Computed values

| formula | symmetry | system | functional | remark | result |
|---|---|---|---|---|---|
| WMoSe2Te2 | P-6m2 | neutral Se-on-W antisite, 24-atom cell, from the pure elements | PET-OMat-S (machine-learned potential) | doubtful: it includes the strain energy of another functional's geometry | E_form 2.31 eV |
| Zn₆SeSTe₄ | C222, #21 | - | PW91 | - | hole effective mass (harmonic mean over directions) 0.196 m₀ |